| formula | symmetry | case | theory | remark | result |
|---|---|---|---|---|---|
| amorphous InGaZnO_x (In/Ga/Zn molar ratio 1/3/2) | - | O atom (bonded to 1 In, 2 Ga and 1 Zn at 1.88 to 2.28 Å), sample 3, generated by quenching, no defect introduced | LAK on r2SCAN geometries | such values missed their lab check; a learned potential made the glass | C_Q(¹⁷O) 1.80 MHz |
| aqueous cleavage of the Si-O bond of Si-OH at a corner of the cage Si4O6, whose other corners bear H (a cluster model of SiO2) by HF with H3O⁺ | - | reactants plus 3 explicit H2O, preformed etchant complex conc. 1 M, associative mechanism | LC-ωPBE-D3(BJ)/SMD//B3LYP-D4 | this method missed its lab check; in ωB97M-V/SMD it lies below a neighboring minimum, so is no barrier from that side | TS2 free energy referenced to the free reactants (H-transfer step, T = 25 °C) 38.2 kJ/mol |
| underdense amorphous InGaZnO₄ of density 5.24 g/cm³ | - | Ga atom (bonded to 4 O at 1.82 to 1.85 Å), sample 5, generated by quenching, no defect introduced | LAK on r2SCAN geometries | such values missed their lab check; a learned potential made the glass | C_Q (e²qQ/h) of ⁷¹Ga -13.6 MHz |
| α-aluminum oxide | - | substitutional La on the Al site, isotropic average, charge-neutral defect, La displaced from the lattice site after relaxation | PBEsol (partly with r2SCAN force constants) + T-matrix and Boltzmann transport | the same calculation in r2SCAN missed its lab check; may not be converged in the phonon mesh | 300 K lattice thermal conductivity at a defect density of 1E17 cm-3 36.4 W m⁻¹ K⁻¹; lattice component of the thermal conductivity at room temperature with 1 × 10¹⁸ defects per cm³ 36.1 W m⁻¹ K⁻¹; 300 K lattice thermal conductivity at a defect density of 1E19 cm-3 33.9 W m⁻¹ K⁻¹; lattice heat conductivity for 1 × 10²⁰ defects per cubic centimetre at room temperature 24.6 W m⁻¹ K⁻¹; lattice thermal conductivity (LTC) with 1 × 10^21 defects/cm^3 at room temperature 10.9 W m⁻¹ K⁻¹ |
| gas-phase reaction Ru(acac)3 + NH3 → Ru(NH2)(acac)2 + Hacac | - | acac: acetylacetonato | transition-state theory on ωB97M(2)//PBE0-D3(BJ) | not checked against measurements; the saddle lies below the separated products; a lower saddle may have been missed; the barrier from the reactants' complex may be much higher | log10 of the pseudo-first-order rate constant in s⁻¹ at 100 Pa of co-reactant and 200 °C -9.9; log10 of the pseudo-first-order rate constant in s⁻¹ at 100 Pa of co-reactant and 300 °C -7.7; log10 of the pseudo-first-order rate constant in s⁻¹ at 100 Pa of co-reactant and 400 °C -6.2 |
| Ge (Fd-3m) doped with 1.85 at.% substitutional Sn (8.1×10²⁰ cm⁻³) | - | neutral dopants arranged periodically, fixed undoped r2SCAN cell, without spin-orbit interaction, Ec evaluated at L | TASK on r2SCAN geometries | not checked against measurements | host-band free-carrier density normalised to the dopant density 0.00 |
| amorphous organosilicate dielectric (SiCOH) averaging 0.67 methyl groups per silicon atom (simulated as Si₂₇C₁₈O₄₅H₅₄) | - | reaction Si-O + HF → Si-F + H-O of one molecule with one Si-O bond, single site chosen for low product energy, bond length: 1.64 Å, attacked Si coordination: 3 O + 1 C, leaving O coordination: 2 Si, bond angle at that O: 134° | rev-vdW-DF2 on r2SCAN+rVV10 geometries | the same calculation in r2SCAN+rVV10 missed its lab check on reaction energies; the glass is a bond-switching model | overall reaction energy from the free gas molecule and guest-free glass to the product (negative if downhill) -0.70 eV |
| orthorhombic Nb₂P₅ | Pnma | - | r2SCAN+rVV10//rev-vdW-DF2 | not checked against measurements | harmonic formation enthalpy at 298 K relative to solid Nb and black P -0.664 eV atom⁻¹ |
| gas-phase reaction BCl3(PMe3) → BCl3 + PMe3 | - | - | a collision-limit estimate on ωB97M-V//PBE0-D3(BJ) | not checked against measurements | common logarithm of an upper bound on the high-pressure-limit rate constant in s⁻¹ at 200 °C 5.2; common logarithm of an upper bound on the high-pressure-limit rate constant in s⁻¹ at 300 °C 7.5; common logarithm of an upper bound on the high-pressure-limit rate constant in s⁻¹ at 400 °C 9.1 |
| bare Ru(0001) | - | reaction [C4H9S]* + Ru(cymene)(chd) → [C4H9S]Ru(cymene)* + chd (Ru(cymene)(chd) = (1,3-cyclohexadiene)(p-cymene)ruthenium) at a full inhibitor layer of butanethiol (bound by BuSH → C4H9S* + ½ H2; 5.7 per nm²), less one molecule per cell,, 1.57 nm² cell | optB88-vdW//r2SCAN+rVV10 | not checked against measurements; from a constrained structure, not a true saddle; its electronic state is in doubt | apparent activation energy relative to the separated reactants 3.96 eV; surface reaction barrier starting from the adsorbed state 5.04 eV |
| RuAl (CsCl prototype), Σ3 (111)[11̄0] symmetric tilt GB, H interstitial | - | lowest-energy interstitial site, one solute atom per 0.62 nm² | r2SCAN meta-GGA | not checked against measurements | interstitial segregation energy with respect to bulk RuAl (negative if segregation is exothermic) -0.05 eV |
| polar Pca2₁ phase of HfO₂ doped with N on 9.38% of anion sites and compensated by vacancies on 4.69% of O sites | - | Hf₃₂O₅₅N₆ supercell, cell shape and volume relaxed to zero stress | DFT-LDA | not checked against measurements | a-axis lattice parameter 5.154 Å; lattice constant b 4.987 Å; unit-cell parameter c 5.041 Å |
| Ta₃N₅ in non-crystalline form | - | reaction Ta-N + H2O → Ta-OH + H-N of one molecule with one Ta-N bond, one typical bond, r = 2.17 Å, θ(Ta–N–Ta) = 98°/100° to it, nearest neighbors of attacked Ta: 7 N, of leaving N: 3 Ta | r2SCAN+rVV10 | a learned potential made the glass | calculated Γ-point band gap of the cell before the molecule is introduced 1.72 eV |
| otherwise clean Si(001)-(2×1) surface | - | reaction SiH2Cl* → SiHCl* + H* (decomposition of an adsorbed fragment; the group's H moves to a surface Si atom that is bonded to its site, and its Si atom bonds to a surface Si atom that is bonded to its site) at neighbouring atoms of two dimers in one row (Si-SiH2Cl and Si-Cl), 2.36 nm² slab cell | transition-state theory on rev-vdW-DF2//r2SCAN+rVV10 | r2SCAN+rVV10 missed its lab check on barriers; a bare dimer is flat rather than buckled in some state | base-10 logarithm of the barrier-crossing rate constant in s⁻¹ at 400 °C 9.3; base-10 logarithm of the barrier-crossing rate constant in s⁻¹ at 600 °C 10.1; base-10 logarithm of the barrier-crossing rate constant in s⁻¹ at 800 °C 10.5; base-10 logarithm of the barrier-crossing rate constant in s⁻¹ at 1000 °C 10.9 |
| bare Mo(110) | - | etch step NF3(g) → F (on 3 Mo) + NF2 (on 1 Mo) (NF3 breaking its N-F bond), 1.12 nm² cell | r2SCAN+rVV10 | not checked against measurements | binding energy of the reactant on the surface before reaction (negative if bound) -0.50 eV; reaction energy relative to the separated reactants -4.44 eV |
| elementary step CH₃C* → CH₃* + C* on RhAl(110) with mixed Al/Rh termination | - | - | RPBE//rev-vdW-DF2 | - | intrinsic activation energy of the surface step, from the adsorbed reactant 2.25 eV |
| gaseous Ta(NtBu)(NMe2)2 | - | name: (tert-butylimido)bis(dimethylamido)tantalum | ωB97M-V//ωB97X-D3(BJ) | - | ΔE_relax (cation, neutral geometry → cation geometry) -0.51 eV; energy change of the anion on relaxation from the neutral geometry -0.01 eV |
| gas-phase reaction GaCl3(PMe3) → GaCl3 + PMe3 | - | - | ωB97M(2)//PBE0-D3(BJ) | this method missed its lab check | bond dissociation enthalpy, ΔH_298 147.0 kJ/mol |
| bare W(110) | - | surface W atom (bonded to H and 10 W; level with the adsorbate-free surface's top heavy atom; one of 2 alike) beside reacted SiH4 (split into SiH3 (on W) and H (on W)), coverage 0.88 per nm² | RPBE ΔSCF on r2SCAN+rVV10 geometries | its lab check passed, but had no case like this; other products may be lower | W 4f7/2 core-electron binding energy (CEBE) from EF on a scale anchored to one measured line 31.19 eV; W 4f7/2 binding energy shift relative to the substrate peak -0.20 eV |
| dissociation of adsorbed AlClI into adsorbed AlCl and I on the Al/Co-terminated CoAl(110) surface | - | - | r2SCAN+rVV10//rev-vdW-DF2 | the same calculation in rev-vdW-DF2 missed its lab check; a bond is so stretched that an adsorbate may be little more than its pieces; the slab's lower magnetic state isn't used | intrinsic activation energy of the surface step, from the adsorbed reactant 0.22 eV |
| 4H-SiC (P63mc) with As on 1.56% of the Si sites (7.6×10²⁰ cm⁻³) | - | periodic array of neutral dopants, site beside 4 C (quasi-cubic), at the undoped r2SCAN lattice, site symmetry 3m, no spin-orbit coupling | LAK on r2SCAN geometries | not checked against measurements; another form is close in energy, and other methods may prefer it | EF − EC 0.268 eV |
| diffusion of the Si self-interstitial in bulk NiSi2 | - | - | r2SCAN meta-GGA | this method missed its lab check; the defect's lowest form includes an antisite, and might come apart | activation barrier for migration 1.13 eV |
| W-doped nonpolar orthorhombic Hf₀.₅Zr₀.₅O₂ (Pbcn) with 6.25% W and 3.12% compensating vacancies, both as fractions of the cation sites | - | zero stress, one Zr₁₅Hf₁₄W₂O₆₄ special quasirandom structure (SQS) | r2SCAN+rVV10 | not checked against measurements | minimum pseudocubic lattice parameter 4.978 Å; middle pseudocubic lattice parameter 5.153 Å; long-axis lattice parameter of the pseudocubic cell 5.566 Å |
| hexagonal cobalt | P6₃/mmc | cleavage along a (0001) plane doped with Al at Co sites, 1 Al per 4 primitive in-plane unit cells (planar density 4.78 × 10¹⁴ cm⁻²), electrically neutral cell, fracture plane between layers initially 1.98 Å apart | DFT (PBEsol) | - | maximum atomic moment m_max at a rigid cleavage opening of 2.2 Å 1.77 μB; largest site magnetic moment with the two halves moved rigidly far apart 1.77 μB |
| isolated Ir atom on substrate-free 1H-MoS₂ single layer with a same-side S vacancy pair on nearest-neighbour sites of the upper face | - | adsorption site on approach from below | r2SCAN+rVV10 | - | net atomic charge of Ir from Bader analysis 0.21 e; site-projected moment of Ir (Hirshfeld scheme) 0.56 μB; total magnetisation 1 μB; minimum Ir–S separation 2.21 Å; minimum Ir–Mo separation 2.66 Å |
| layer of atomic N on the Rh(111) surface | - | 5.3 × 10¹⁴ N atoms/cm² | rev-vdW-DF2 | this method missed its lab check on pure metals | mean adsorption energy per N atom (N taken from gaseous NH3 minus 3/2 H2, negative if exothermic) 0.45 eV |
| gas-phase dissociation SiMe2(NMe2) → SiMe(NMe2) + CH3 | - | - | ωB97M-V//ωB97X-D3(BJ) | not checked against measurements | bond dissociation energy (BDE) at 0 K 1.95 eV |
| polar orthorhombic (Pca21) ZrO₂ with Ti on 6.25% of the cation sites | - | ε = +3% (biaxial), (001) film, Zr₃₀Ti₂O₆₄ SQS supercell, uniform P reversal, oxygen moving across the cation planes via a Pbcm structure | DFT-LDA | not checked against measurements | ferroelectric switching barrier 129.1 meV per formula unit; total energy change on polarization reversal with the dopant configuration frozen 0.2 meV per formula unit; spontaneous polarization Ps (half the switched charge along c) 73.9 μC cm⁻² |
| the gas-phase dissociative electron attachment e⁻ + GeH2MeCl → GeH2Cl + CH3⁻ | - | - | CCSD(T)//ωB97X-D3(BJ) | not checked against measurements | thermodynamic threshold (T = 0 K) 3.36 eV |
| wurtzite GaN with La on 8.33% of the cation sites | - | (0001) film at +2% biaxial strain, one quasi-random Ga44La4N48 cell, uniform polarization reversal through the layered hexagonal structure | DFT-LDA | the same calculation in r2SCAN+rVV10 missed its lab check; real films switch at far lower fields | intrinsic coercive field for forward switching, from the steepest slope of the energy path 35.8 MV/cm; intrinsic switching field from the maximum slope of the energy path, backward 35.5 MV/cm |
| an adatom of Hf on free-standing monolayer 2H-WS2 | - | - | r2SCAN+rVV10 | the same atoms are lower as another defect; such values missed their lab check | donor level (1+/0) above Ev 1.29 eV; donor level (1+/0) below Ec 0.69 eV; defect level ε(+1/0) with respect to the vacuum level -4.67 eV; acceptor level (0/1-) above Ev 2.17 eV; acceptor level (0/1-) below Ec -0.20 eV; defect level ε(0/-1) with respect to the vacuum level -3.78 eV |
| alpha-quartz silica | P3₂21 | N–P complex (N(O)–P(Si)), charge -1, spin 1/2, about C1 symmetry, nucleus: Si with 4 O at 1.60 to 1.62 Å, 2.99 Å from the atom with the most spin | HSE06 hybrid DFT | this charge is never the stable one; the isotropic part lacks core polarization | ²⁹Si HFC Axx (principal value of smallest magnitude) 8.85 MHz; ²⁹Si hyperfine parameter A2 (principal values ordered by magnitude) 9.55 MHz; ²⁹Si A-tensor eigenvalue of greatest magnitude 10.8 MHz |